We ran r²SCAN on Au1 Bi1 (space group I4/m) and found that its density of electronic states g(E) within roughly 0.2 eV on either side of the Fermi level is 0.413 states/eV per atom.
When Mo1 Nb1 Te4 (space group Amm2) (uniaxial [100] strain of +1.6%) is calculated with r2SCAN+rVV10, the density of electronic states g(E) within roughly 0.2 eV on either side of the Fermi level is 0.520 states/eV per atom, the strain energy per atom is 2.076 meV/atom and the applied uniaxial stress (σ > 0 for tension) is 1.596 GPa.
We ran optB88-vdW on Pt3 S3 Se2 Te1 (space group P3m1) and found that its density of electronic states g(E) within roughly 0.2 eV on either side of the Fermi level is 0.211 states/eV per atom.
We ran HSE on Hf1 Mo2 Si4 Zr3 (space group Amm2) and found that its density of electronic states g(E) within roughly 0.2 eV on either side of the Fermi level is 0.264 states/eV per atom.
We ran LAK on Ga1 Ni1 Pd1 Ti1 (space group F4̄3m) and found that its density of electronic states g(E) within roughly 0.2 eV on either side of the Fermi level is 0.790 states/eV per atom and its ⟨vF⟩ is 2.989 10⁵ m/s.
We ran OFR2 on Hf1 N1 Sc1 (space group P6̄m2) and found that its density of electronic states g(E) within roughly 0.2 eV on either side of the Fermi level is 0.372 states/eV per atom.
When O1 Si1 Zn3 (space group Imma) is calculated with HSE, the density of electronic states g(E) within roughly 0.2 eV on either side of the Fermi level is 0.107 states/eV per atom.
When Cu2Ir (space group Cmcm) is calculated with N12, the density of electronic states g(E) within roughly 0.2 eV on either side of the Fermi level is 0.814 states/eV per atom.
We ran HSE12+SOC on ZrTa3Pt2Ge4 (space group Cm) (+1% uniaxial strain along [001], other dimensions held) and found that its density of electronic states g(E) within roughly 0.2 eV on either side of the Fermi level is 0.265 states/eV per atom.
We ran r²SCAN on Sc1 Si2 (space group Cmcm) (+3% shear deformation between [010] and [100]) and found that its density of electronic states g(E) within roughly 0.2 eV on either side of the Fermi level is 0.358 states/eV per atom, its strain energy per atom is 3.953 meV/atom and its τ is 2.485 GPa.
We ran r²SCAN on HfPd4Sn3 (space group R-3m) (on the lattice of HfPd4Al3) and found that its density of electronic states g(E) within roughly 0.2 eV on either side of the Fermi level is 0.356 states/eV per atom.
When Al3 Cu1 Ru2 (space group P4/mmm) is calculated with r²SCAN, the density of electronic states g(E) within roughly 0.2 eV on either side of the Fermi level is 0.302 states/eV per atom, the polycrystalline shear modulus in the Voigt-Reuss-Hill approximation is 111.4 GPa, the polycrystalline Young's modulus (Hill) is 278.2 GPa, the c11 is 322.8 GPa, the c12 is 123.0 GPa and the c13 is 110.3 GPa.